DFT results

PbTe (Pnma), on the lattice of TiTe | PBEsol | ⟨d$_{NN}$⟩: 2.780 Å | average Pb-site bond length (8 nearest neighbors): 2.875 Å
Li$_{4}$AgAu$_{3}$Se$_{4}$ (C2/m, monoclinic), on the lattice of Li4AgAu3S4 | PBEsol | ⟨d$_{NN}$⟩: 2.402 Å | average Se-site bond length (6 nearest neighbors): 2.417 Å